CaCoSi2O6 pyroxene, -2% uniaxial strain parallel to [010] by rigid-ion Morse (force field) -> strain energy 1.872 meV per atom, stress along the uniaxial loading direction (positive for tension) -2.675 GPa
Ta3TiVC5 in I4mm, +1.5% uniaxial strain parallel to [001] by MACE-MPA-0 (machine-learned potential) -> strain energy 4.489 meV per atom, stress along the uniaxial loading direction (positive for tension) 8.819 GPa
CoNi2Si6 in P-3m1, biaxial ε_∥ = -4.5%, (0001) plane by GFN1-xTB (tight binding) (remark: doubtful: it relaxed to a cell whose proportions differ from the given one's by over 8%) -> strain energy -9.026 meV per atom, ⟨σ_∥⟩ (tension positive) 0.280 GPa
HfPtS4 in P2/m, -0.8% biaxial strain in the (001) plane by MACE-MPA-0+D3(BJ) (machine-learned potential) -> strain energy 0.936 meV per atom, ⟨σ_∥⟩ (tension positive) -0.950 GPa